{"compound": "La3RhGa3Ge2", "space_group": "P-62m", "method": "r²SCAN", "E_f [eV atom⁻¹]": -0.84}
{"compound": "AgCrZrS4", "space_group": "No. 10", "method": "r²SCAN", "distance to the convex hull [meV atom⁻¹]": 33, "cohesive energy (E_coh) [eV atom⁻¹]": 4.57, "density [g/cm^3]": 4.41}